{"compound": "gas-phase ion-pair formation e⁻ + Ti(C5Me5)(OMe)2 → Ti(OMe)2⁺ + C5Me5⁻ + e⁻", "method": "PBE0-D3(BJ)//ωB97X-D3(BJ)", "remark": "not checked against measurements", "reaction threshold energy from thermochemistry at 0 K [eV]": 8.99}
{"compound": "the gas-phase ion-pair formation e⁻ + CH2=C=O → CHCO⁺ + H⁻ + e⁻", "system": "parent molecule: ketene", "method": "r²SCAN-D4//ωB97X-D3(BJ)", "remark": "not checked against measurements", "reaction threshold energy from thermochemistry at 0 K [eV]": 13.46}
{"compound": "gas-phase dissociative electron attachment e⁻ + TeCl(NMe2) → TeCl + NMe2⁻", "method": "CCSD(T)//ωB97X-D3(BJ)", "remark": "not checked against measurements", "reaction threshold energy from thermochemistry at 0 K [eV]": 1.52}
{"compound": "gas-phase dissociative attachment (e + CF3CHFCHF2 → CF3⁻ + CHF2CHF)", "system": "parent molecule: 1,1,1,2,3,3-hexafluoropropane", "method": "B2GP-PLYP-D3(BJ)//ωB97X-D3(BJ)", "remark": "not checked against measurements", "reaction threshold energy from thermochemistry at 0 K [eV]": 2.25}
{"compound": "gas-phase dissociative ionization e⁻ + PHMe2 → PMe2⁺ + H + 2 e⁻", "method": "ωB97M-V//ωB97X-D3(BJ)", "remark": "not checked against measurements", "reaction threshold energy from thermochemistry at 0 K [eV]": 11.16}
{"compound": "gas-phase ion-pair formation e⁻ + AsCl2(NEt2) → AsCl2⁻ + NEt2⁺ (rearranged) + e⁻", "method": "ωB97M-V//ωB97X-D3(BJ)", "remark": "not checked against measurements; a ground state's spin is unsure", "reaction threshold energy from thermochemistry at 0 K [eV]": 5.85}
{"compound": "the gas-phase dissociative electron attachment e⁻ + GeH2(thf) → GeH2⁻ + THF", "system": "thf: tetrahydrofuran", "method": "B2GP-PLYP-D3(BJ)//ωB97X-D3(BJ)", "remark": "not checked against measurements", "reaction threshold energy from thermochemistry at 0 K [eV]": -0.21}
{"compound": "the gas-phase dissociative electron attachment e⁻ + InMe2(SiMe3) → InMe(SiMe3) + CH3⁻", "method": "B2GP-PLYP-D3(BJ)//ωB97X-D3(BJ)", "remark": "not checked against measurements", "reaction threshold energy from thermochemistry at 0 K [eV]": 2.62}
{"compound": "gas-phase dissociative ionization e⁻ + Mg(NH2)(OtBu) → Mg(NH2) + OtBu⁺ (rearranged) + 2 e⁻", "method": "B2GP-PLYP-D3(BJ)//ωB97X-D3(BJ)", "remark": "not checked against measurements", "reaction threshold energy from thermochemistry at 0 K [eV]": 10.05}
{"compound": "the gas-phase dissociative ionization e⁻ + HN3 → NNN + H⁺ + 2 e⁻", "system": "parent molecule: hydrazoic acid", "method": "PBE0-D3(BJ)//ωB97X-D3(BJ)", "reaction threshold energy from thermochemistry at 0 K [eV]": 17.33}
{"compound": "gas-phase dissociative electron attachment e⁻ + ZrCl3(NHMe) → ZrCl2(NHMe)⁻ + Cl", "method": "CCSD(T)//ωB97X-D3(BJ)", "remark": "not checked against measurements", "reaction threshold energy from thermochemistry at 0 K [eV]": 4.01}
{"compound": "gas-phase dissociative electron attachment e⁻ + As(NMe2) → As⁻ + NMe2", "method": "PBE0-D3(BJ)//ωB97X-D3(BJ)", "remark": "not checked against measurements; a ground state's spin is unsure", "reaction threshold energy from thermochemistry at 0 K [eV]": 1.41}
{"compound": "reaction AuCl2(g) + e⁻ → AuCl(g) + Cl⁻(g)", "method": "PBE0-D3(BJ)//ωB97X-D3(BJ)", "remark": "not checked against measurements", "reaction threshold energy from thermochemistry at 0 K [eV]": -0.87}
{"compound": "gas-phase dissociative electron attachment e⁻ + GeCl2(OMe) → GeCl(OMe)⁻ + Cl", "method": "ωB97M-V//ωB97X-D3(BJ)", "remark": "not checked against measurements", "reaction threshold energy from thermochemistry at 0 K [eV]": 1.02}
{"compound": "gas-phase dissociative electron attachment e⁻ + BMe2(iPr) → BMe2⁻ + iPr", "method": "CCSD(T)//ωB97X-D3(BJ)", "remark": "not checked against measurements", "reaction threshold energy from thermochemistry at 0 K [eV]": 3.95}
{"compound": "the gas-phase dissociative electron attachment e⁻ + CuCl(C2H4) → Cu(C2H4)⁻ (as loosely held pieces) + Cl", "method": "CCSD(T)//ωB97X-D3(BJ)", "remark": "not checked against measurements", "reaction threshold energy from thermochemistry at 0 K [eV]": 4.18}
{"compound": "the gas-phase dissociative electron attachment e⁻ + SiHBr3 → SiBr3 + H⁻", "method": "ωB97M-V//ωB97X-D3(BJ)", "remark": "not checked against measurements", "reaction threshold energy from thermochemistry at 0 K [eV]": 2.99}
{"compound": "reaction GaHF(g) + e⁻ → GaF(g) + H⁻(g)", "method": "CCSD(T)//ωB97X-D3(BJ)", "remark": "not checked against measurements", "reaction threshold energy from thermochemistry at 0 K [eV]": 0.09}
{"compound": "the gas-phase dissociative ionization e⁻ + SbCl2(OEt) → SbCl2⁺ + OEt + 2 e⁻", "method": "ωB97M-V//ωB97X-D3(BJ)", "remark": "not checked against measurements; a structure keeps a stray imaginary mode", "reaction threshold energy from thermochemistry at 0 K [eV]": 11.38}
{"compound": "gas-phase dissociative ionization e⁻ + dmamp → CH2NMe2 + Me2CO⁺ + 2 e⁻", "system": "parent molecule: 1-dimethylamino-2-methyl-2-propoxyl radical", "method": "ωB97M-V//ωB97X-D3(BJ)", "remark": "not checked against measurements", "reaction threshold energy from thermochemistry at 0 K [eV]": 9.25}
{"compound": "dissociative attachment of a free electron to AlClBr (gas phase, products AlCl⁻ and Br)", "method": "CCSD(T)//ωB97X-D3(BJ)", "remark": "not checked against measurements", "reaction threshold energy from thermochemistry at 0 K [eV]": 2.13}
{"compound": "gas-phase dissociative electron attachment e⁻ + MoCp(OMe)2 → Mo(OMe)2 + Cp⁻", "method": "ωB97M-V//ωB97X-D3(BJ)", "remark": "not checked against measurements; a ground state's spin is unsure", "reaction threshold energy from thermochemistry at 0 K [eV]": 1.85}
{"compound": "electron-attachment-induced OAc loss from gas-phase Rh(OAc)3 giving Rh(OAc)2⁻", "method": "PBE0-D3(BJ)//ωB97X-D3(BJ)", "remark": "not checked against measurements", "reaction threshold energy from thermochemistry at 0 K [eV]": 1.35}
{"compound": "gas-phase dissociative ionization e⁻ + 1-C4F8 → CF2CFCF2CF2⁺ + F + 2 e⁻", "system": "parent molecule: octafluoro-1-butene", "method": "PBE0-D3(BJ)//ωB97X-D3(BJ)", "reaction threshold energy from thermochemistry at 0 K [eV]": 13.75}